Relaxed structures from a DFT study of the aqueous cleavage of the Sn-N bond of SnF3-NHSn(OH)3 (a cluster model of the oxidised surface of a nitride of Sn) by H2O2 (keeping its O-O bond); 3 further explicit waters

They can include metastable forms and fragments. Learned potentials proposed many of the starting structures.

The reactants' complex (3 F, 12 H, 1 N, 8 O and 2 Sn atoms, singlet), relaxed in B3LYP-D4 in a continuum of water:
26
pbc="F F F"
O -0.678 -1.325 -1.375
Sn -0.028 1.73 0.168
O -0.411 1.283 -1.754
O 0.257 3.557 0.868
N 0.442 -0.067 1.201
Sn 0.871 -1.895 0.055
F 2.145 -2.485 1.473
F -0.646 -2.785 1.056
F 1.119 -3.564 -1
O -3.016 -1.545 1.208
O -2.932 -0.785 -0.015
O -1.958 1.548 0.756
O 2.116 1.663 -0.482
O 2.285 -0.857 -0.975
H -1.577 -1.26 -0.937
H 0.31 1.549 -2.349
H 1.137 3.901 0.64
H -0.332 -0.272 1.846
H -2.507 2.306 0.497
H 2.773 1.936 0.182
H -2.156 -2.033 1.215
H -0.535 -0.395 -1.729
H 2.321 0.694 -0.736
H -2.624 0.122 0.299
H 1.263 0.103 1.795
H 2.36 -1.124 -1.905

The products' complex (3 F, 12 H, 1 N, 8 O and 2 Sn atoms, singlet), relaxed in B3LYP-D4 in a continuum of water:
26
pbc="F F F"
O -2.968 -1.883 0.678
Sn 1.477 1.468 -0.019
O 2.581 2.786 -1.006
O -0.439 1.864 0.415
N 2.276 2.376 1.838
Sn -1.193 -2.527 -0.503
F -1.236 -4.298 0.425
F -2.506 -3.275 -1.816
F 0.318 -2.953 -1.736
O -1.399 -0.647 -1.421
O -2.249 0.251 -0.669
O 2.155 -0.329 0.417
O 0.7 0.721 -1.939
O -0.045 -1.738 0.966
H -3.048 -0.933 0.399
H -3.804 -2.318 0.435
H -0.589 2.092 1.348
H 1.873 1.94 2.674
H 1.372 -0.92 0.605
H -0.135 0.144 -1.799
H 3.293 2.253 1.889
H 2.522 2.67 -1.969
H 0.089 -2.38 1.681
H -1.591 0.846 -0.199
H 2.085 3.383 1.89
H 0.462 1.409 -2.584

An intermediate (3 F, 12 H, 1 N, 8 O and 2 Sn atoms, singlet), relaxed in B3LYP-D4 in a continuum of water:
26
pbc="F F F"
O 2.844 -0.74 2.07
Sn 1.413 -0.478 0.725
O 1.793 -0.131 -1.209
O 1.809 1.665 1.017
N -0.594 -0.128 1.314
Sn -2.263 -0.355 -0.113
F -3.09 -1.586 1.22
F -3.776 -0.707 -1.365
F -3.135 1.273 0.645
O -0.559 0.13 -2.493
O -1.302 0.863 -1.495
O 0.081 2.908 -0.407
O -1.299 -2.108 -0.979
O 0.854 -2.419 0.375
H 2.935 -1.683 2.29
H 2.303 0.685 -1.346
H 1.794 1.977 1.937
H -0.665 0.826 1.688
H 0.346 0.055 -2.077
H -0.408 2.173 -0.867
H 0.459 3.456 -1.112
H 1.152 2.24 0.476
H -1.005 -1.851 -1.876
H -0.436 -2.362 -0.478
H -0.799 -0.753 2.104
H 1.548 -2.951 -0.046

An intermediate (3 F, 12 H, 1 N, 8 O and 2 Sn atoms, singlet), relaxed in B3LYP-D4 in a continuum of water:
26
pbc="F F F"
O 3.196 0.4 0.636
Sn 1.261 -0.163 0.76
O 0.917 0.107 -1.264
O 0.562 1.869 1.2
N -0.846 -0.695 0.961
Sn -2.458 0.139 -0.225
F -3.383 0.957 1.345
F -3.811 0.754 -1.555
F -3.475 -1.57 -0.025
O -0.804 2.203 -1.686
O -1.429 1.97 -0.406
O 1.46 -0.707 2.693
O -1.385 -0.784 -1.894
O 1.632 -2.317 0.208
H 3.406 0.748 -0.246
H 1.712 -0.007 -1.808
H 1.223 2.568 1.053
H -1.085 -0.527 1.945
H -0.022 1.594 -1.652
H 2.372 -0.572 2.995
H -1.687 -0.525 -2.782
H -0.246 2.073 0.608
H -0.399 -0.528 -1.816
H 2.231 -2.797 0.806
H -0.901 -1.714 0.847
H 1.957 -2.474 -0.696

An intermediate (3 F, 12 H, 1 N, 8 O and 2 Sn atoms, singlet), relaxed in B3LYP-D4 in a continuum of water:
26
pbc="F F F"
O 2.624 -1.199 2.189
Sn 1.377 -0.383 0.88
O 1.854 -0.318 -1.071
O 1.655 1.601 1.262
N -0.688 -0.179 1.302
Sn -2.236 -0.415 -0.247
F -3.353 -1.465 1.028
F -3.623 -0.473 -1.678
F -2.979 1.331 0.386
O -0.242 0.332 -2.563
O -1.091 0.925 -1.575
O 0.178 2.828 -0.585
O -1.302 -2.075 -0.97
O 0.776 -2.459 0.455
H 3.091 -0.505 2.684
H 2.435 0.442 -1.248
H 2.589 1.863 1.22
H -0.825 0.752 1.715
H 0.555 0.028 -2.028
H -0.554 1.742 -1.151
H -0.433 3.448 -0.156
H 0.753 2.457 0.146
H -1.068 -1.976 -1.908
H -0.03 -2.438 -0.183
H -0.925 -0.848 2.046
H 1.462 -3.016 0.05

An intermediate (3 F, 12 H, 1 N, 8 O and 2 Sn atoms, singlet), relaxed in B3LYP-D4 in a continuum of water:
26
pbc="F F F"
O -2.461 -0.519 0.012
Sn 1.225 -0.331 -0.911
O 3.173 0.112 0.145
O -0.716 -0.726 -1.835
N 0.355 -0.843 1.019
Sn -1.543 -0.182 1.821
F -1.879 -1.965 2.649
F -0.536 0.578 3.37
F -3.23 0.538 2.604
O -1.272 1.833 0.883
O -2.312 2.147 -0.062
O 2.018 0.129 -2.708
O 0.787 1.636 -0.429
O 1.808 -2.258 -1.032
H 2.275 -2.424 -1.866
H 3.593 -0.644 0.591
H -0.924 -0.143 -2.584
H 0.319 -1.87 1.035
H -3.292 -1.019 0.051
H -0.365 1.822 0.284
H 3.147 0.836 0.796
H 2.052 1.087 -2.861
H 0.831 2.244 -1.184
H -1.503 -0.684 -1.183
H 1.057 -0.594 1.726
H -2.61 1.239 -0.332

The products' complex (3 F, 12 H, 1 N, 8 O and 2 Sn atoms, singlet), relaxed in B3LYP-D4 in a continuum of water:
26
pbc="F F F"
O -0.225 -2.073 -1.361
Sn 1.174 1.37 -0.086
O 2.986 2.205 -0.025
O 0.666 0.275 -1.703
N 0.577 3.236 -1.166
Sn -1.622 -2.49 0.226
F -0.759 -4.283 0.245
F -2.932 -3.114 -1.147
F -2.8 -2.983 1.758
O -2.292 -0.567 0.018
O -2.379 0.087 1.305
O -0.215 1.68 1.326
O 1.686 -0.341 0.924
O -0.13 -1.904 1.664
H 0.532 -2.679 -1.422
H 0.128 -1.111 -1.487
H 0.192 0.754 -2.402
H -0.414 3.233 -1.431
H 0.623 -1.252 1.333
H 2.378 -0.851 0.473
H 0.739 4.065 -0.584
H 3.605 1.645 0.471
H -0.51 -1.501 2.464
H -1.562 0.659 1.308
H 1.127 3.354 -2.024
H -0.573 2.583 1.323

A reactant or product on its own (3 F, 1 H, 2 O and 1 Sn atoms, singlet), relaxed in B3LYP-D4 in a continuum of water:
7
pbc="F F F"
O 1.001 1.632 0.652
O -0.362 1.221 0.451
Sn -0.414 -0.573 -0.424
F 0.328 -2.013 0.633
F -2.246 -1.046 -0.815
F 0.553 -0.654 -2.096
H 1.14 1.433 1.599
